(0001) face of beta-Si<sub>3</sub>N<sub>4</sub> carrying 6.0 NH<sub>2</sub> sites and 6.0 NH sites per nm², band of the N-H stretch of weakly hydrogen-bonded NH bonded to two Si (one mode per cell) at the reacting site after the step N-H* + MoCl5 → N-MoCl4* + HCl, 1.5 nm² surface cell by rev-vdW-DF2 (remark: such values missed their lab check in r2SCAN+rVV10; other bonds also changed, which the equation doesn't show; the product may have lower forms) -> wave number (harmonic) 3369 cm-1
Q³ α-cristobalite SiO<sub>2</sub>(101) surface (4.9 SiOH nm⁻²), band of the O-H stretch of OH bonded to Hf (the highest in wavenumber of 3 such; one mode per cell) at the reacting site after the step O-Hf(NEtMe)(OH)2* + H2O → O-Hf(OH)3* + HNEtMe (earlier: Hf(NEtMe)4 binds at O-H and loses NEtMe as HNEtMe, then H2O replaces the grafted group's NEtMe with OH, releasing HNEtMe (twice)), 1.6 nm² surface cell by r2SCAN+rVV10 (remark: such values missed their lab check in r2SCAN+rVV10; the product may have lower forms) -> wave number (harmonic) 3927 cm-1, anharmonic frequency (Morse estimate) 3742 cm-1, harmonic frequency with H replaced by D 2863 cm-1
(001) facet of monoclinic HfO<sub>2</sub> hydroxylated to 7.6 bridging OH sites per nm², band of the Mo-O stretch of O bonded to Hf and Mo (one mode per cell) at the reacting site after the step O-H* + O-MoO2Cl* → (O)2MoO2* + HCl (earlier: MoO2Cl2 binds at O-H and loses Cl as HCl), 1.1 nm² surface cell by r2SCAN+rVV10 (remark: such values missed their lab check in r2SCAN+rVV10; the product may have lower forms) -> wave number (harmonic) 832 cm-1, harmonic frequency with H replaced by D 831 cm-1
ruthenium(0001) carrying a quarter monolayer of oxygen in hcp hollows, (2×2), gain peak (mostly the antisymmetric deformation of CH3 bonded to N; the 3rd highest in wavenumber of 3 such) in the infrared difference spectrum (after less before, reacting groups only, field normal to the surface, 20 cm-1 line width) of the step Hf(NMe2)4 → Hf(NMe2)3* + NMe2*, 1.0 nm² surface cell by r2SCAN+rVV10 (remark: such values missed their lab check in r2SCAN+rVV10; the product may have lower forms) -> wave number (harmonic) 1442 cm-1
H-saturated Si(100)-2×1 (two H per dimer, one on each Si), band of the symmetric C-H stretch of CH3 bonded to C (6 modes per cell) at the reacting site after the step Si-H* + Mo(NtBu)2(NMe2)2 → Si-Mo(NtBu)2(NMe2)* + HNMe2, 1.2 nm² surface cell by rev-vdW-DF2 (remark: the product may have lower forms) -> intensity-weighted ⟨ν̃_harm⟩ 2938 cm-1
wurtzite gallium nitride, phosphorus-nitrogen pair (P<sub>N</sub>–N<sub>i</sub>), charge -1, C1 symmetry, local vibrational mode: the highest of 3 found about its light atoms, shared by the defect's P and N by RPBE at r2SCAN's lattice -> wave number within the harmonic approximation 931 cm-1
amorphous InGaZnO<sub>4</sub> slab bearing 6.9 OH per square nanometer of surface, band of the bend of OH bonded to two Zn (the higher in wavenumber of 2 such; one mode per cell) at the reacting site after the step O-MoO2Cl* + H2O → O-MoO2(OH)* + HCl (earlier: MoO2Cl2 binds at O-H and loses Cl as HCl), 1.2 nm² surface cell by PBEsol (remark: such values missed their lab check in r2SCAN+rVV10; one small patch, and a learned potential made the glass; the product may have lower forms) -> wave number (harmonic) 1019 cm-1
cubic gallium arsenide, boron-hydrogen pair (B<sub>Ga</sub>–H<sub>i</sub>), charge +1, Cs symmetry, local vibrational mode: the 2nd highest of 6, shared by the defect's B and H by PBEsol at r2SCAN's lattice (remark: the structure may be metastable in r2SCAN) -> harmonic vibrational frequency (64-site supercell, single k-point) 583 cm-1
bare hexagonal La<sub>2</sub>O<sub>3</sub>(0001), band of the C-H stretch of CH3 bonded to N (the highest in wavenumber of 3 such; one mode per cell) at the reacting site after the step SiMe3(NMe2) → SiMe3* + NMe2*, 1.2 nm² surface cell by rev-vdW-DF2 (remark: such values missed their lab check in r2SCAN+rVV10; the product may have lower forms) -> wave number (harmonic) 2904 cm-1
theta-Al2O3 (C2/m), interstitial H, charge +1, Cs symmetry, local vibrational mode: the 2nd highest of 2, a bend or wag of H across its bond to O by PBEsol at r2SCAN's lattice -> wave number within the harmonic approximation 1050 cm-1
4H-silicon carbide, boron-chlorine pair (B<sub>C</sub>–Cl<sub>C</sub>), 4H polytype, charge -2, C1 symmetry, local vibrational mode: the only one, mainly a stretch of Si-B by HSE06 at r2SCAN's lattice (remark: may lie within the host's longitudinal optical band) -> wave number within the harmonic approximation 975 cm-1